Calculated properties

compound & symmetry & system & method & length of lattice vector a [Å] & lattice constant b [Å] & unit cell dimension c [Å] & density [g/cm^3] & mean nearest-neighbour distance [Å] & minimum first-shell distance around Si [Å] \\
\hline
PdLaSi2 & Cmcm & (001) biaxial strain, ε = +1.5% & DFT-r2SCAN & 4.415 & 17.34 & 4.185 & 6.249 & 2.643 & 2.436 \\